HISS predicts that P on O's site in InGaZnO4 (P2/m) (with its cations ordered, on the O site with 3 In + 1 Zn neighbours at a mean 2.12 Å, net spin 0 μB at charge +7 and 1 μB at charge +6, in a metastable form at charge +6) (remark: it has rearranged away from the named sites; one charge is never the lowest (negative U); an unsure charge correction; such values missed their lab check) has an E(q = +7, R_eq of q = +6) − E(q = +7, R_eq of q = +7) of 1.42 eV, a dimensionless Huang–Rhys coupling constant S for the defect relaxing in charge state +7 from its charge +6 geometry of 68, a 1D effective phonon energy ħΩ, charge +7, +7/+6 CCD of 18 meV, a 1D effective phonon energy ħΩ, charge +6, +7/+6 CCD of 19 meV and a full width at half maximum of the emission band at 0 K for hole capture at charge +6 of 0.46 eV.